Calculated properties

LDA predicts that GeSiO4 [Cmmm] has a lowest ω_opt(Γ) (< 0 if imaginary) of 182.7 cm-1 and a mean electronic dielectric constant ε∞ of 3.809. GGA-PBEsol gives GaBAsSb [P3m1, No. 156] a lowest ω_opt(Γ) (< 0 if imaginary) of 28.41 cm-1. PET-MAD-S 1.6 (machine-learned potential) gives Ag6InBi [Pmm2] a lowest ω_opt(Γ) (< 0 if imaginary) of 50.45 cm-1. MACE-MPA-0 (machine-learned potential) gives BaCdC2O6 [R-3m] a lowest ω_opt(Γ) (< 0 if imaginary) of -106.0 cm-1.